{"formula": "Ag₃La₂GaO₆", "sg": "C2/m, No. 12", "xc": "HSE06", "density [g/cm³]": 6.375, "mean distance to the nearest neighbour [Å]": 2.107, "lattice constant a [Å]": 6.106, "lattice constant b [Å]": 10.63, "lattice constant c [Å]": 6.487, "β of the conventional cell [°]": 108.3}
{"formula": "IrRh₂Co₂Ni₃", "sg": "Fmmm, No. 69", "xc": "BEEF-vdW", "remark": "doubtful: it includes the strain energy of another functional's geometry", "energy of formation [eV/atom]": 0.0}
{"formula": "Li2SiO3", "sg": "Cmc21", "case": "(110) surface, 14.0 Å film", "xc": "PBEsol", "electron affinity [eV]": 1.5}
{"formula": "Cu11Al", "sg": "P-62m", "case": "(10-10) surface, 11.4 Å film", "xc": "HSE06", "remark": "doubtful", "density of states within about 0.2 eV of the Fermi level [states/eV per atom]": 0.261}